Calculated properties

r2SCAN gives a Zn atom (bonded to 4 O; 3.38 Å from the defect) at interstitial H (charge -1; as a hydroxyl; nearest metals In at 2.4 Å, In at 2.5 Å, Zn at 2.6 Å, Zn at 2.8 Å and Ga at 3.1 Å) in InGaZnO4 in a low-density amorphous state at 5.24 g/cm³ (remark: not checked against measurements; a learned potential made the glass; metals trap two of the electrons, and in HSE06 such forms are almost never as stable as charge +1; includes a lasting rearrangement of the glass; without the cell's charged background, about 0.2 eV higher per unit of positive charge; with the core hole its sign may differ) an initial-state ΔBE(Zn 1s) vs. the Zn mean in the defect-free film of -0.06 eV and an initial-state ΔBE(Zn 1s) vs. the same atom without the defect of -0.06 eV.